DFT results

Q: What does HSE06 ΔSCF on r2SCAN geometries give for a complex of O in an interstitial position and substitutional N in α-Ge (at the measured lattice, charge +1, atom: Ge with 1 O at 1.76 Å, 1 N at 2.04 Å and 2 Ge at 2.51 Å, 1.8 Å from the defect) (remark: such values missed their lab check; one k-point can split like atoms by about 0.3 eV; it made Ge-O's shifts about four times too small)?
A: The core-level Ge 2p binding-energy shift (relative to the perfect crystal) is 1.13 eV.

Task: estimate the B2GP-PLYP-D3(BJ)//ωB97X-D3(BJ) result for dissociative electron attachment to gas-phase TiI₃ yielding TiI₂⁻ + I (remark: not checked against measurements; a ground state's spin is unsure).
Answer: thermochemical threshold energy at 0 K 1.47 eV

Task: estimate the r2SCAN ΔSCF on r2SCAN+rVV10 geometries result for a Si atom (bonded to 3 Cl and Si) of intact adsorbed Si2Cl6 on a-Si₃N₄ surface at coverages of 4.3 nm⁻² for NH₂ and 4.3 nm⁻² for NH (0.86 nm⁻² coverage) (remark: its lab check passed, but had no case like this; one small patch, and a learned potential made the glass; the surface is metastable, as it has a lower form).
Answer: core-level Si 2p3/2 binding energy (from the vacuum level of the adsorbate-free surface, calibrated to one measured line) 106.65 eV, core-level Si 2p3/2 binding-energy shift (relative to the substrate's own line) 1.41 eV, initial-state part of the Si 2p3/2 shift (relative to the substrate's own line) 1.49 eV and final-state (screening) part of the Si 2p3/2 shift (relative to the substrate's own line) -0.08 eV

Task: estimate the PBEsol result for adsorbed O* on the (0001) facet of Ru (space group #194) (unreconstructed vicinal (011̄9) surface, close-packed A-type step (square microfacet), alternating A and B steps, average terrace width 10.5 Å, one O per 8.1 Å of step length, O in an fcc hollow site at the step, bound to 1 step-edge and 2 terrace Ru atoms).
Answer: height above the unrelaxed step edge 1.33 Å, offset from the unrelaxed step edge towards the lower terrace -1.52 Å and shortest O-Ru distance 2.01 Å

Task: estimate the ωB97M-V//ωB97X-D3(BJ) result for the precursor complex in the gas-phase ligand metathesis of SiCl(CH₃)₃ with AlH₃ giving SiH(CH₃)₃ and AlH₂Cl (spin multiplicity 1) (remark: not checked against measurements).
Answer: enthalpy at 298 K relative to the separated reactants -45.9 kJ/mol

Task: estimate the PBEsol on HSE06 geometries result for the mean line of the regular Hf atoms inside the amorphous HfO2 in a stack of amorphous HfO₂ on an amorphous InGaZnO₄ substrate (remark: one small model of the interface; the frozen core made Hf's shifts 21% too large in test molecules).
Answer: standard deviation over atoms of the initial-state Hf 4f shift 0.19 eV

Task: estimate the ωB97M-V//ωB97X-D3(BJ) result for gaseous PF3 (name: phosphorus trifluoride).
Answer: F 2p share of the orbital emptied by vertical ionization 35 %, P 3s share of the orbital emptied by vertical ionization 35 %, P 3p share of the orbital emptied by vertical ionization 28 % and root-mean-square radius of the orbital emptied by vertical ionization 1.4 Å

Q: What does ωB97M-V//ωB97X-D3(BJ) give for the gas-phase dissociation Hf(SiH3)(OMe)3 → Hf(SiH3)(OMe)2 + OCH3 (remark: not checked against measurements)?
A: The bond dissociation energy at 0 K is 5.42 eV.

Task: estimate the rev-vdW-DF2 result for MoOCl₃ on a tetragonal MoSi₂(110) surface terminated by both Mo and Si atoms (remark: this method missed its lab check).
Answer: adsorption energy (negative if bound) -4.63 eV and formation energy (against Mo(s), HCl(g), H2O(g) and H2(g)) -5.05 eV

Task: estimate the transition-state theory on optB88-vdW//r2SCAN+rVV10 result for the reaction O-H* + MoOCl4 → O-MoOCl3* + HCl on amorphous SiO₂ film surface with an areal OH density of 4.1/nm² (1.45 nm² periodic slab, gas held at 10 Pa) (remark: not checked against measurements; one patch of a glass that a learned potential made; the slab has a lower form).
Answer: Arrhenius activation energy of desorption of the gaseous product (250 °C) 0.40 eV and log10 of the rate constant of desorption of the gaseous product in s⁻¹ (250 °C) 12.1

Task: estimate the r2SCAN+rVV10 result for TiO₂ with a rutile-type crystal structure ((101) layer lattice-matched to MoO₂ by in-plane strain, P1 symmetry) (remark: not checked against measurements).
Answer: mean bond length of Ti 1.951 Å, shortest bond of Ti 1.852 Å, effective coordination number of Ti 5.4, largest displacement of Ti from its ideal site 0.18 Å and largest displacement of O from its ideal site 0.08 Å

Task: estimate the r2SCAN on HSE06 geometries result for Cu replacing Hf in ordered Hf₀.₅Zr₀.₅O₂ (space group #7) (polar orthorhombic phase, Hf and Zr in alternate (001) planes, charge +1, spin 2, about C1 symmetry, nucleus: O with 1 Cu at 1.95 Å, 1 Hf at 2.13 Å and 2 Zr at 2.15 to 2.28 Å, 1.95 Å from the atom with the most spin) (remark: this charge is never the stable one; a lower, rearranged state exists; in a test radical the isotropic part was over 25% off the all-electron value).
Answer: isotropic ¹⁷O hyperfine coupling a -15.8 MHz and axial ¹⁷O hyperfine coupling b (A∥ = a + 2b) -8.81 MHz